[r2SCAN] LiBaAlSb2 in P3m1: net spin moment = 0.00 Bohr magnetons per atom
[r2SCAN] NbMo2Al in Ama2: net spin moment = 0.00 Bohr magnetons per atom
[LDA] ordered Hg0.5Cd0.5I2 in I-4: net spin moment = 0.00 Bohr magnetons per atom
[r2SCAN+rVV10] Ta9IrSb2 in P-3c1: net spin moment = 0.00 Bohr magnetons per atom
[r2SCAN+rVV10] Cs2MgGeTe4 in Fddd: net spin moment = 0.00 Bohr magnetons per atom
[r2SCAN] MnCoP4 in P21212: net spin moment = 0.00 Bohr magnetons per atom
[r2SCAN] PdBi2 in I4/mcm: net spin moment = 0.00 Bohr magnetons per atom
[r2SCAN] PbThTeO6 in P212121: net spin moment = 0.00 Bohr magnetons per atom
[r2SCAN+rVV10] Pt3Bi2Sb in Cmcm: net spin moment = 0.00 Bohr magnetons per atom
[r2SCAN] LuBiO4 in Cmmm: net spin moment = 0.00 Bohr magnetons per atom
[r2SCAN] MgNi3O7 in P-1: net spin moment = 0.00 Bohr magnetons per atom
[r2SCAN+rVV10] Mg6Be24Se25S5 in P-4m2: net spin moment = 0.00 Bohr magnetons per atom